Simulation summary

| crystal | symmetry | functional | remark | ΔE_mix vs. Fm-3m PbF3 and Fm-3m PbCl3 [meV/atom] |
|---|---|---|---|---|
| tetragonal Pb2ClF5 | I4mm, No. 107 | r²SCAN | doubtful: the cell and its end members may not have kept one structure | -7.048 |
| Pb2Cl5F | I4mm | LDA | doubtful: it includes the strain energy of another functional's geometry | -23.02 |